| formula | symmetry | system | theory | remark | formation energy E_f [eV] |
|---|---|---|---|---|---|
| Hf3TaSe7Te | P3m1 | neutral Se vacancy (site 2 of 7), 36-atom cell, from the pure elements | rev-vdW-DF2 | doubtful: it includes the strain energy of another functional's geometry | 2.78 |
| TiAlC2 | R-3m | neutral Al-on-Ti antisite, 28-atom cell, from the pure elements | r2SCAN | doubtful: it includes the strain energy of another functional's geometry | 2.78 |
| ordered In0.75Ga0.25Te0.5Se0.5 | P3m1, no. 156 | neutral missing In atom (site 3 of 3), 32-atom supercell, elemental reference states | LDA | doubtful: it includes the strain energy of another functional's geometry | 2.02 |
| alpha-germanium monotelluride | - | neutral missing Te atom, 32-atom supercell at +1.6% equibiaxial strain parallel to (0001), Ge-rich growth conditions | SevenNet-0 (machine-learned potential) | - | 1.72 |
| Ti3NbCN3 | R3m, no. 160 | neutral N on the C site, 32-atom supercell, elemental reference states | r2SCAN | doubtful: it includes the strain energy of another functional's geometry | -1.43 |
| ordered MgSn0.5Ge0.5O3 | R3, no. 146 | neutral Sn on the Mg site (site 2 of 2), 40-atom supercell, elemental reference states | MACE-MPA-0 (machine-learned potential) | - | 4.23 |
| GaAl5N6 | P31m, no. 157 | neutral missing N atom (site 3 of 3), 36-atom supercell, elemental reference states | LDA | doubtful: it includes the strain energy of another functional's geometry | 6.06 |
| ordered AlSb0.5As0.5 | P-4m2, no. 115 | neutral missing As atom, 32-atom supercell, elemental reference states | LAK | doubtful: it includes the strain energy of another functional's geometry | 4.69 |
| CaMgO4 | P21/c, no. 14 | neutral Ca on the Mg site, 24-atom supercell, elemental reference states | PET-OMat-S (machine-learned potential) | - | -0.47 |
| HfZr3O8 | Amm2 | neutral Hf-on-Zr antisite (site 1 of 2), 24-atom cell, from the pure elements | MACE-MPA-0 (machine-learned potential) | - | -0.60 |
| Ga2AlAs3 | P3m1 | neutral As vacancy (next to 4 Ga), 24-atom cell, from the pure elements | MACE-MPA-0 (machine-learned potential) | - | 2.78 |
| KMgP | P4/nmm, no. 129 | neutral missing K atom, 24-atom supercell, elemental reference states | PBEsol | - | 1.98 |
| HfZrSi2O8 | I-4m2 | neutral Zr-on-Si antisite (site 1 of 2), 36-atom cell, from the pure elements | PBE | - | 1.35 |
| S-phase MgCuAl2 | - | neutral interstitial H atom, 32-atom supercell, elemental reference states | PET-OMat-S (machine-learned potential) | - | 0.44 |
| TiNbB2 | Amm2, no. 38 | neutral missing Nb atom, 28-atom supercell, elemental reference states | r2SCAN | - | 5.19 |
| Sb2SSeI2 | Pmn21 | neutral S vacancy, 24-atom cell, from the pure elements | PBE+D3(BJ) | - | 1.58 |
| HfZrTi4N6 | C2/m, no. 12 | neutral missing N atom (next to 1 Hf, 3 Ti and 2 Zr), 24-atom supercell, elemental reference states | PET-OMAD-S (machine-learned potential) | - | 3.03 |
| SrAl4 | I4/mmm, no. 139 | neutral missing Sr atom, supercell of 25 atoms, under strontium-rich conditions | AM05 | - | 2.82 |
| ferroelectric LiNbO3 | R3c | neutral Li interstitial, 40-atom cell, from the pure elements | PBE | - | -0.49 |
| β-tin silicon | I41/amd, no. 141 | neutral interstitial N atom, 32-atom supercell, elemental reference states | PET-OMat-S (machine-learned potential) | - | 0.14 |
| ordered Ta0.5Nb0.5W | P2/m, no. 10 | neutral missing Ta atom, 32-atom supercell, elemental reference states | r2SCAN | - | 3.82 |
| BaNbO3 | P63/mmc, no. 194 | neutral interstitial H atom, 30-atom supercell, elemental reference states | SevenNet-l3i5 (machine-learned potential) | - | 1.16 |
| cadmium gallate spinel | - | neutral Ga on the Cd site, 28-atom supercell, elemental reference states | AM05 | doubtful: it includes the strain energy of another functional's geometry | -0.46 |
| MgTe | F-43m | neutral Cu interstitial, 32-atom cell, Mg-rich | LDA | - | 2.34 |
| Li2AgAuO2 | Fmmm, no. 69 | neutral missing Au atom, 36-atom supercell, elemental reference states | r2SCAN | doubtful: it includes the strain energy of another functional's geometry | 1.13 |
| Mg4HfN4 | P-43m | neutral Hf-on-Mg antisite (site 1 of 2), 36-atom cell, from the pure elements | PBEsol | - | 1.10 |
| YScN2 | P4/mmm, no. 123 | neutral interstitial N, 32-atom supercell, elemental reference states | r2SCAN | - | 2.04 |
| NaTaN2 | R-3m | neutral Ta vacancy, 28-atom cell, from the pure elements | r2SCAN | - | 11.82 |
| Zn4GeSiO8 | I-4 | neutral Zn interstitial, 28-atom cell, from the pure elements | PBE+D3 | doubtful: it includes the strain energy of another functional's geometry | 3.47 |
| ordered Sn0.875Si0.125 | P3m1, no. 156 | neutral missing Sn atom (site 6 of 7), supercell of 32 atoms, under silicon-rich conditions | PW91 | doubtful | 1.55 |
| Sc2BC2 | I4/mmm, no. 139 | neutral missing Sc atom, 25-atom supercell, elemental reference states | PBEsol | - | 5.42 |
| Ga3PO7 | R3m, no. 160 | neutral interstitial O, 33-atom supercell, elemental reference states | rSCAN | doubtful: it includes the strain energy of another functional's geometry | 2.30 |